Computed values

FeNiB2 (space group Pmn21), (100) surface, 4.6 Å film by PBE (remark: doubtful) → D(E) averaged from about 0.2 eV below to about 0.2 eV above E$_{F}$ 0.560 states/eV per atom
Co$_{3}$Se$_{4}$, (001) thin film, about 11 Å thick, with Te for the outermost Se by HSEsol → calculated band-gap energy 0.00 eV
GeSi9C2 (space group Pm), neutral Cu interstitial, 24-atom cell, from the pure elements by PBE (remark: doubtful: it includes the strain energy of another functional's geometry) → defect formation enthalpy ΔH$_{f}$ 1.87 eV
TaNbN (space group P3m1, no. 156) by PBEsol → bulk modulus B$_{0}$ 269 GPa
cubic CaF$_{2}$, substitutional S on the F site (S$_\text{F}$), 1 in 16 by PBE → net spin magnetisation per cell 1 Bohr magnetons, maximum local spin moment 0.577 Bohr magnetons
SiGe3O8 (space group P3) by PBEsol (remark: doubtful: the cell and its end members may not have kept one structure) → ΔH$_{mix}$ relative to SiO$_{2}$ (P6322) and GeO$_{2}$ (P6322) 7.761 meV per atom
wurtzite CdTe, neutral Te-on-Cd antisite (Te$_\text{Cd}$), 36-atom cell, Te-rich by PBE → defect formation enthalpy ΔH$_{f}$ 1.30 eV
(100) rutile TiO$_{2}$ surface, 6.9 Å film by PBEsol → electron affinity (EA) 5.63 eV; vs experimental value: TiO2 (rutile, P42/mnm): electron affinity 4 eV (single crystal, vacuum-reduced n-type, derived using Au work function 4.9 eV, Au Schottky barrier height)
MgCd$_{2}$ZnO$_{4}$ (space group Pm, no. 6), substitutional As on the O site (As$_\text{O}$) (next to 1 Cd, 1 Mg and 2 Zn), 25% As by PBEsol → unit-cell parameter a 6.178 angstrom, b 3.313 angstrom, lattice parameter c 6.306 angstrom, mean distance between the dopant and its 4 nearest neighbours 2.523 angstrom, atomic volume change ΔΩ/Ω$_{0}$ 16.86 %
(11-20) Sn$_{2}$GeSi surface (space group R3m, no. 160), 4.3 Å film, hydrogen-capped by r²SCAN+D3(BJ) → electron affinity (EA) 3.04 eV
In$_{2}$GaAlO$_{6}$ (space group P-6m2, no. 187), neutral Ga-on-In antisite (Ga$_\text{In}$), 30-atom cell by HSE06@PBE → calculated largest energy gap near the Fermi level 3.063 eV, calculated E$_{gap}$ (HOMO-LUMO) 3.063 eV
LuAl$_{3}$ (space group P6$_{3}$/mmc, no. 194), substitutional Cd on the Al site (Cd$_\text{Al}$), 1 in 18 by rev-vdW-DF2 (remark: doubtful: it includes the strain energy of another functional's geometry) → substitution energy E$_{sub}$ 0.54 eV
Hf$_{2}$Zr$_{3}$CN$_{4}$ (space group Cm, no. 8), neutral N vacancy (V$_\text{N}$) (site 2 of 4), 30-atom cell, from the pure elements by LDA (remark: doubtful: it includes the strain energy of another functional's geometry) → defect formation enthalpy ΔH$_{f}$ 3.87 eV
TiWN (space group P3m1, no. 156) by PBEsol (remark: without LO-TO splitting) → highest optical phonon frequency at Γ 612 cm^-1
InGaO$_{3}$ (space group P1, no. 1), substitutional Hg on the Ga site (Hg$_\text{Ga}$) (4-fold site), 1 in 6 by PET-OMat-S+D3(BJ) (machine-learned potential) → substitution energy E$_{sub}$ 4.93 eV
CdZnSe$_{2}$ (space group P3m1, no. 156), substitutional I on the Se site (I$_\text{Se}$) (next to 3 Cd and 1 Zn), 1 in 18 by PBE → substitution energy E$_{sub}$ 1.19 eV
CuAgCd (space group Cmcm, no. 63) by PBE+D4 (remark: doubtful: it includes the strain energy of another functional's geometry) → ΔH$_{mix}$ relative to Cu$_{2}$Cd (P63/mmc) and Ag$_{2}$Cd (P63/mmc) 30.63 meV per atom
MgSiO$_{3}$ (space group R32, no. 155) by MS2 (remark: doubtful: it includes the strain energy of another functional's geometry) → heat of formation -2.62 eV per atom; vs experimental value: MgSiO3 (enstatite (orthorhombic), Pbca): formation enthalpy -1545.6 kJ/mol (298.15 K)
HfOTe (space group P3m1, no. 156), substitutional N on the O site (N$_\text{O}$), 16.7% N by r²SCAN+rVV10 → D(E) averaged from about 0.4 eV below to about 0.4 eV above E$_{F}$ 0.128 states/eV per atom
Al$_{3}$InSe$_{4}$ (space group P1, no. 1) by r²SCAN+D3(BJ) → mean Al–neighbor distance (4 nearest neighbors) 2.498 angstrom
Ti, (001) film, about 12 Å thick by PBEsol → vacuum work function 4.11 eV
AgInCuSn (space group Pmn21) by LDA (remark: doubtful: it includes the strain energy of another functional's geometry) → heat of formation 0.11 eV per atom
Cs2Hg2Sb2Se3S3 (space group Cm) by LDA → V/N 28.8 Å^3/atom
WSSe (space group P3m1), P substituting for Se (site 1 of 4), 1 in 12 by LDA (remark: doubtful: it includes the strain energy of another functional's geometry) → substitution energy E$_{sub}$ 1.00 eV
(0001) β-MoSi$_{2}$ surface, 4.4 Å film by PBE → calculated band-gap energy 0.00 eV
MoSSe (space group P-3m1), sheet, 2 layers by rev-vdW-DF2 → electron affinity (EA) 4.80 eV
NaLiSn$_{4}$As$_{4}$ (space group P-1, no. 2), substitutional In on the Sn site (In$_\text{Sn}$) (site 1 of 2), 1 in 12 by r2SCAN → substitution energy E$_{sub}$ 0.01 eV
In$_{4}$Ga$_{2}$As$_{5}$P (space group Cm, no. 8) by LDA → ΔH$_{mix}$ relative to In$_{2}$GaP$_{3}$ (Imm2) and In$_{2}$GaAs$_{3}$ (Imm2) 5.191 meV per atom
HfZrBr8 (space group P2) by MACE-MPA-0+D3(BJ) (machine-learned potential) → bulk modulus B$_{0}$ 11 GPa
(010) AgGaSSe surface (space group Cc, no. 9), 4.1 Å film by r²SCAN+rVV10 → electron affinity (EA) 3.64 eV
(110) zinc-blende HgSe surface (space group F-43m, no. 216), 17.4 Å film by r2SCAN → electron affinity (EA) 5.16 eV
CsRbSe (space group P4/nmm), (100) surface, 8.6 Å film by PBEsol → ionisation energy 3.27 eV